Calculated properties

When wurtzite AlN with Si on an Al site and C on an N site, paired, at the 180° domain wall on (10-10) (IDB* inversion domain boundary, zigzag, net defect charge 0e, x, y, z = (0.333, 0.667, 0) and (-0.333, 0.333, 0) in the nonpolar parent phase, one defect in every 93 Å² of boundary) is calculated with LDA on r2SCAN+rVV10 geometries (remark: not checked against measurements), the binding energy to the wall (positive if they attract) is 0.055 eV and the size of its energy difference between the two domains is 0.000 eV.
We ran PBEsol on r2SCAN+rVV10 geometries on a vacuum-separated Hf0.5Zr0.5O2 (010) slab containing 6 cation planes and constructed from the antipolar orthorhombic structure (space group Pbca) (indexed with a = 10.0 Å, b = 5.2 Å, c = 5.1 Å, alternating Hf/Zr planes, +1.5% in-plane biaxial strain, unpassivated) (remark: not checked against measurements) and found that its surface energy (mean of both faces, relative to the equally strained crystal) is 1.55 J/m², its energy relative to the bulk monoclinic (P21/c) phase without strain is 482.7 meV per cation, its energy of the equally strained crystal that it was cut from relative to the bulk monoclinic (P21/c) phase without strain is 61.9 meV per cation and its magnitude of the difference between its faces' vacuum levels is 0.03 eV.
We ran LAK on W on Zr's site in a stack of orthorhombic Hf0.5Zr0.5O2 between W(001) electrodes with 6.0 more O per nm² (2.6 Å from the electrode's outer plane at interface 1, at a site bonded to 7 O, 7.5×10¹³ per cm²) (remark: one site in one model; only its sign was checked against measurements) and found that its shift of the electron barrier (positive if the effective work function rises) is -0.03 eV.
When polar Pca2₁ HfO2 with cation-site fractions of 3.12% Lu and 3.12% Nb (zero stress, one Hf30LuNbO64 special quasirandom structure (SQS)) is calculated with DFT-r2SCAN, the mean static permittivity (at fixed strain) is 22.2, the static permittivity along the long axis a (at fixed strain) is 19.7, the static permittivity along b (at fixed strain) is 24.2 and the static permittivity along the polar axis c (at fixed strain) is 22.6.
We ran harmonic transition-state theory on optB88-vdW//rev-vdW-DF2 on the reaction MoO2Br2* + SiH3* → MoO2Br* + SiH3Br* on Si-terminated hexagonal MoSi2(10-11) (remark: the same calculation in rev-vdW-DF2 missed its lab check on barriers) and found that its log10 of the forward rate constant in s⁻¹ (200 °C, per site at unit coverages) is -1.9, its log10 of the forward rate constant in s⁻¹ (300 °C, per site at unit coverages) is 0.7, its log10 of the forward rate constant in s⁻¹ (400 °C, per site at unit coverages) is 2.5 and its log10 of the backward rate constant in s⁻¹ (300 °C, per site at unit coverages) is 3.5.
When a Zn atom (bonded to 4 O; to 5 O without the defect; 2.60 Å from the defect) at interstitial H (charge +1; as a hydroxyl; nearest metals In at 2.5 Å, Zn at 2.6 Å, In at 2.6 Å, Zn at 2.7 Å and Ga at 2.9 Å) in low-density a-InGaZnO4 model with ρ = 5.53 g·cm⁻³ is calculated with DFT-r2SCAN (remark: such values missed their lab check; a learned potential made the glass; includes a lasting rearrangement of the glass), the quadrupole coupling C_Q of ⁶⁷Zn is 24.6 MHz and the field-gradient asymmetry η is 0.31.
We ran CCSD(T)//ωB97X-D3(BJ) on the gas-phase ion-pair formation e⁻ + InMe2(NSi2H6) → InMe(NSi2H6)⁺ + CH3⁻ + e⁻ (remark: not checked against measurements) and found that its thermochemical threshold energy at 0 K is 9.00 eV.
We ran HSE06 on r2SCAN geometries (VASP) on Cd on In's site at the intrinsic stacking fault on (111) in InSb in F-43m (charge -1, relative to its site in the bulk on the polar fault's lower-energy side) (remark: not checked against measurements; uncertain by about 0.005 eV from the potential step across the fault) and found that its site energy (0.5 Å from the fault's middle towards the cation face, in hexagonal stacking) is 0.007 eV and its site energy (3.3 Å from the fault's middle towards the anion face, in hexagonal stacking) is -0.006 eV.
We ran DFT-r2SCAN on a Ga atom (bonded to 4 O at 1.81 to 1.88 Å) (the lower in coupling of 2 such) in In-Ga-Zn oxide (amorphous, 2:2:1 metal atomic ratio) (defect-free quenched configuration #6) (remark: such values missed their lab check; a learned potential made the glass) and found that its quadrupole coupling C_Q of ⁷¹Ga is -16.7 MHz and its field-gradient asymmetry η is 0.48.
We ran ωB97M-V/SMD//B3LYP-D4 with no outer waters on [Ni(C6H6NO6)(H2O)2]⁻(aq) (octahedral, triplet, ligand bound by 1 amine N and 3 carboxyl O; ligand, in any protonation state: nitrilotriacetate) and found that its intrinsic atomic orbital charge on Ni is 1.35 e, its intrinsic atomic orbital charge on the nitrilotriacetate ligand is -2.52 e, its mean intrinsic atomic orbital charge per water ligand is 0.08 e, its intrinsic atomic orbital charge on the most positive H is 0.432 e and its spin population on Ni is 1.74.
When one impact of a neutral 25 eV Ar atom on p(2×2) asymmetric-dimer model of clean Si(100) (incident at 90° to the surface plane, undeflected path 1.79 and 0.84 Å from Si atoms at the top and 1.4 Å below it, respectively, target temperature 0 K, depth increasing inward from the highest host atom) is calculated with r2SCAN molecular dynamics (remark: one trajectory, not a mean), the kinetic energy of the projectile (at 36.9 fs) is 12.90 eV, the kinetic energy of the projectile (at 40.2 fs) is 11.34 eV, the kinetic energy of the projectile (at 78.7 fs) is 1.23 eV, the kinetic energy of the projectile (at 180.7 fs) is 0.92 eV, the kinetic energy of the projectile (at 297.7 fs) is 1.08 eV and the kinetic energy of the projectile (at 378.7 fs) is 1.10 eV.
We ran rev-vdW-DF2 on the reaction Al(hfac)(CH3)* → Al(hfac)* + CH3* on Al-terminated θ-CuAl2(001) (hfac: hexafluoroacetylacetonate) (remark: this method puts whole depositions too far uphill) and found that its reaction energy (each species adsorbed separately) is 0.93 eV.
When cleavage on the (100) plane of NbAl3 in I4/mmm (D022 structure, cut between atomic planes 1.92 Å apart, with Nb and Al outermost on both sides) is calculated with DFT-r2SCAN, the traction (at a rigid opening of 1.05 Å) is 26.3 GPa, the traction (at a rigid opening of 1.4 Å) is 17.3 GPa, the traction (at a rigid opening of 1.9 Å) is 6.98 GPa, the traction (at a rigid opening of 2.6 Å) is 2.33 GPa and the traction (at a rigid opening of 3.6 Å) is 0.81 GPa.
We ran DFT-HSE06 on Sr on B's site in h-BN in P63/mmc (remark: the host's gap may be too narrow; not checked against measurements) and found that its transition level above valence band (+1/0) is 1.40 eV, its transition level below conduction band (+1/0) is 4.12 eV, its transition level above valence band (0/-1) is 2.18 eV and its transition level below conduction band (0/-1) is 3.34 eV.
When ClF3 adsorbed on β-Si3N4(0001) with 6.0 F and 6.0 NH per nm² (coverage 0.67 per nm², intact) is calculated with r2SCAN+rVV10, the net Bader charge on the adsorbate is -0.01 e and the vacuum level shift on adsorption is -0.02 eV.
When clean anatase TiO2(001) with adsorbed H2S (non-dissociative adsorption, θ = 0.78 nm⁻²) is calculated with rev-vdW-DF2//r2SCAN+rVV10 (remark: not checked against measurements; the real surface's reconstruction is left out; at best metastable, as a reacted form is lower in r2SCAN+rVV10; a bond of the surface opens), the adsorption energy (negative if bound) is -0.76 eV.